Simulation summary

## thermal ALD of Rh on Rh(111) from RhCp(CO)2, then HCHO, doses: 10 Pa for 2 s then 100 Pa for 10 s, with 5 s purges
a mean-field microkinetic model on RPBE//rev-vdW-DF2 (worse than guessing on published processes) results
remark: this model missed its lab check; the model has no sink for the precursor's carbon, so any that stays limits growth; no growth of Rh, with solid C favoured; that may be false, as this functional puts deposition too far uphill; not yet steady
net Rh growth per cycle at 300 °C: 0.00 atoms/nm²